First-principles data

Compound	Symmetry	Case	Functional	Remark	Result
Ni₂CoRu	P-6m2	(11-20) surface, 5.1 Å thick	HISS	doubtful: the run may have ended in a false, metastable or unconverged electronic or spin state	magnetic moment 1.48 μB per atom
SnPtSc₂	P2₁/m	-	r²SCAN	-	volume 20.8 Å³ per atom
NiSiP₂	P-4m2	neutral Va_Si defect, cell size N_atoms = 32	r2SCAN+rVV10	-	density of states within about 0.4 eV of the Fermi level 0.411 states/eV per atom
ordered Mg₀.₂Hg₀.₈Te	Cm	In_Hg defect (site 3 of 4), on 1 of 12 sublattice sites	r²SCAN	-	lattice constant a 8.129 Å; lattice constant b 4.687 Å; lattice constant c 18.84 Å; mean distance from the doped site to its 4 nearest neighbours 2.848 Å; change in volume per atom 0.949 %
MnBSi	P2₁/m	-	mBEEF	-	density of states within about 0.2 eV of the Fermi level 0.153 states/eV per atom
AlCuTi₄	P4/mmm	neutral Cu_Ti defect (next to 4 Al and 8 Ti), cell size N_atoms = 24	MS0	doubtful: the average over energy may be far from the value at the Fermi level itself, and can even change the other way	density of states within about 0.4 eV of the Fermi level 0.821 states/eV per atom
CsTe₂O₆	Fd-3m	neutral Va_Te defect, relative to the pure elements, supercell of 36 atoms	GGA-PBEsol	-	formation energy 8.32 eV
Zn₂Hf₃	P4/mmm	(110) surface, 4.6 Å thick	r²SCAN	-	theoretical band gap 0.00 eV